Simulation summary

Calculations on the point defect Pt_Ir in Ir2Rh7 (space group P-31m) (1 out of 6) with r2SCAN meta-GGA yield an energy of substitution of 0.07 eV.
Calculations on Cd substituting for Zn in Mg6IrZn (space group I4/mmm) (1 in 9) with HSE06 hybrid DFT yield an energy of substitution of 0.15 eV.